DFT results

| compound | system | method | remark | result |
|---|---|---|---|---|
| H-passivated Si(111) surface with one H bonded to each top-layer Si | band of the Si-H stretch of SiH bonded to three Si (5 modes per cell) at the reacting site before the step Si-H* + SiMe3(NMe2) → Si-SiMe3* + HNMe2, slab model with a cell area of 1.2 nm² | r2SCAN+rVV10 | - | mean bond distance of the stretching bonds 1.495 Å; longitudinal Cartesian force constant between the bonded atoms 15.9 eV/Å² |
| low-cristobalite SiO2(101) (single-silanol coverage: 4.9 nm⁻²) | band of the symmetric Si-H stretch of SiH2 bonded to I and O (one mode per cell) at the reacting site after the step O-H* + SiH2I2 → O-SiH2I* + HI, slab model with a cell area of 1.6 nm² | rev-vdW-DF2 | the product may have lower forms | mean bond distance of the stretching bonds 1.483 Å |